r2SCAN on HSE06 geometries gives silicon-site boron next to silicon-site vanadium in 4H-silicon carbide (4H polytype, charge -1, spin 1/2, on the hexagonal site of Si and the quasi-cubic site of Si, about C1 symmetry, nucleus: Si with 4 C at 1.88 to 1.90 Å, 3.01 Å from the atom with the most spin) (remark: the isotropic part lacks core polarization) an isotropic hyperfine interaction with the ²⁹Si nucleus of -29.4 MHz and an axial spin-dipolar term b of the ²⁹Si A-tensor (A∥ = a_iso + 2b) of -1.22 MHz.